| Formula | Symmetry | Theory | Energy above the mixture of competing phases (RPA) [meV per atom] |
|---|---|---|---|
| tetragonal Be3ZnO4 | I-42m, #121 | the RPA on the rivals' mixture (on r2SCAN's orbitals) | 90 |